Formula, Symmetry, Case, Theory, Remark, Valence band maximum below the vacuum level [eV]
Hf2O(PO4)2, Cmce, (100) surface, DFT-r2SCAN, -, 7.79
(0001)-oriented As2S9 surface, R32, -, r²SCAN+rVV10, -, 6.12
(101)-oriented AgZn2AlO4 surface, I-42m, -, DFT-r2SCAN, -, 5.81
(010)-oriented BiAsO3 surface, P21/c, -, DFT-r2SCAN, -, 5.78
(010)-oriented NaZr2N3 surface, Immm, -, DFT-r2SCAN, -, 3.84
(20-1)-oriented ZrSn3O8 surface, P2/m, -, DFT-r2SCAN, -, 7.69
(131)-oriented Ca5CuO6 surface, C2/m, -, r²SCAN+U+rVV10, -, 4.13
(001)-oriented Cs2La2Ti3O10 surface, I4/mmm, -, r²SCAN+U+rVV10, -, 2.98
(110)-oriented half-Heusler titanium cobalt antimonide surface, F-43m, treated as non-magnetic, DFT-r2SCAN, -, 4.42
(102)-oriented ZnBe3Se4 surface, I-42m, -, r²SCAN+rVV10, -, 6.18
HoMoO4Cl, C2/m, (001) surface, DFT-r2SCAN, 4f levels left out, 8.57
(0001)-oriented ZrSi2N4 surface, P-3m1, -, DFT-r2SCAN, -, 6.63
CdGeN2, Pna21, (100) surface, DFT-r2SCAN, -, 5.36
(101)-oriented SrCaBiTaO6 surface, P21, -, DFT-r2SCAN, -, 4.30
(0001)-oriented HgSi2O4 surface, R-3m, -, DFT-r2SCAN, -, 5.71
(31-1)-oriented Hf2TiO6 surface, P21/c, -, r²SCAN+U, -, 7.07